Computed values

compound  case  theory  remark  result
bilayer α-In2Se3 with oppositely polarized layers (tetrahedral sides inward) sliding from AcBbA BcCaB into AcBbA CaAbC registry  P = 1 GPa along the layer normal, ABC notation starting at the bottom, uppercase for anion sites  LDA  not checked against measurements; a layer's own planes slip at some shifts, so it may keep its form only by symmetry  lattice constant (fixed at the lone layer's) 3.982 Å; change in the electrostatic potential step (vacuum above minus below) 36.0 mV; switchable 2D polarization (half the magnitude of the change in the vertical dipole per area) 0.159 pC/m; peak interlayer shear stress 549 MPa
5-layer stack of InSe in AbbA BccB AbbA BccB AbbA stacking  stacking listed bottom to top, anions in uppercase  r2SCAN+rVV10  -  lattice constant (fixed at the lone layer's) 4.005 Å
AbA/CaC/AcA/CaC-stacked 4-layer MoS2  stacking listed bottom to top, anions in uppercase  r2SCAN+rVV10  -  lattice constant (fixed at the lone layer's) 3.171 Å
a 3-layer stack of WS2 in AbA CaC AbA stacking  sites lettered from the bottom, anions in capitals  r2SCAN+rVV10  -  lattice constant (fixed at the lone layer's) 3.173 Å; electrostatic potential step (vacuum above minus below) 0.0 mV; out-of-plane 2D polarization (positive upward) 0.000 pC/m
stack of MoSe2, MoSe2 and WSe2 (bottom to top) in AbA CaC BcB stacking  anion positions in capital letters, lowest plane first, strained to remove the lattice mismatch  LDA  not checked against measurements  lattice constant 3.247 Å; electrostatic potential step (vacuum above minus below) 182.7 mV; out-of-plane 2D polarization (positive upward) 1.618 pC/m
5-layer stack of BN in Ab Bc Cb Ba Ac stacking  stacking listed bottom to top, anions in uppercase  rev-vdW-DF2  not checked against measurements  lattice constant (fixed at the lone layer's) 2.509 Å; interlayer binding energy (per interface) 21.26 meV/Å²; electrostatic potential step (vacuum above minus below) 417.8 mV; out-of-plane 2D polarization (positive upward) 3.699 pC/m